{"compound": "Hf4EuLa3O14", "space_group": "R-3m", "method": "r2SCAN meta-GGA", "nearest neighbours (Hf–O) [Å]": 2.08, "nearest neighbours (Eu–O) [Å]": 2.25, "nearest neighbours (La–O) [Å]": 2.35}
{"compound": "SrCa3Si4", "space_group": "Pmm2", "method": "r2SCAN meta-GGA", "nearest neighbours (Si–Si) [Å]": 2.45, "nearest neighbours (Ca–Si) [Å]": 3.11, "nearest neighbours (Sr–Si) [Å]": 3.16}
{"compound": "NiAu7Zn4", "space_group": "P-1", "method": "r2SCAN meta-GGA", "nearest neighbours (Ni–Zn) [Å]": 2.47, "nearest neighbours (Ni–Au) [Å]": 2.60, "nearest neighbours (Au–Zn) [Å]": 2.61}
{"compound": "Li12K2Te7", "space_group": "P-3", "method": "r2SCAN meta-GGA", "nearest neighbours (Li–Te) [Å]": 2.72, "nearest neighbours (K–Te) [Å]": 3.57}
{"compound": "C10H5Ag2N3O4", "space_group": "Cc", "method": "r2SCAN+rVV10", "nearest neighbours (Ag–O) [Å]": 2.14}
{"compound": "BeNbSi", "space_group": "Pnma", "method": "r2SCAN meta-GGA", "nearest neighbours (Be–Si) [Å]": 2.21, "nearest neighbours (Nb–Be) [Å]": 2.62}
{"compound": "Sc2Ni3Zn4", "space_group": "Fmmm", "method": "r2SCAN meta-GGA", "nearest neighbours (Ni–Ni) [Å]": 2.43, "nearest neighbours (Ni–Zn) [Å]": 2.49, "nearest neighbours (Sc–Ni) [Å]": 2.83}
{"compound": "Sn2Pd8Te", "space_group": "I4/mmm", "method": "r2SCAN meta-GGA", "nearest neighbours (Pd–Te) [Å]": 2.69, "nearest neighbours (Pd–Sn) [Å]": 2.78, "nearest neighbours (Pd–Pd) [Å]": 2.80}
{"compound": "VMgK2Br6", "space_group": "P21/c", "method": "r2SCAN+U+rVV10", "nearest neighbours (V–Br) [Å]": 2.66, "nearest neighbours (Mg–Br) [Å]": 2.67, "nearest neighbours (K–Br) [Å]": 3.23}
{"compound": "C23H40N2O5", "space_group": "P1", "method": "r2SCAN+rVV10", "nearest neighbours (H–N) [Å]": 1.02, "nearest neighbours (C–H) [Å]": 1.08, "nearest neighbours (C–O) [Å]": 1.22}
{"compound": "U2PaRb3O9", "space_group": "P-3m1", "method": "r2SCAN meta-GGA", "nearest neighbours (U–O) [Å]": 2.17, "nearest neighbours (Pa–O) [Å]": 2.19, "nearest neighbours (Rb–O) [Å]": 3.07}
{"compound": "ScBa5S6", "space_group": "C2/m", "method": "r2SCAN+rVV10", "nearest neighbours (Sc–S) [Å]": 2.74, "nearest neighbours (Ba–S) [Å]": 3.08}